We ran PBEsol ΔSCF on r²SCAN+rVV10 geometries on a Cl atom (in Cl4HOSi2; bonded to Si; one of 4 alike) of the adsorbed product of the step O-Si(SiCl3)Cl2* + H2O → O-Si(SiCl3)Cl(OH)* + HCl (earlier: Si2Cl6 binds at O-H and loses Cl as HCl; SiCl3 = trichlorosilyl) on amorphous SiO2 with 4.1 OH groups/nm² (areal coverage of 0.69 per square nanometer) (remark: its lab check passed, but had no case like this; one small patch, and a learned potential made the glass; the surface is metastable, as it has a lower form; the product may have lower forms) and found that its core-level Cl 2p3/2 binding energy (from the vacuum level of the adsorbate-free surface, calibrated to one measured line) is 205.69 eV.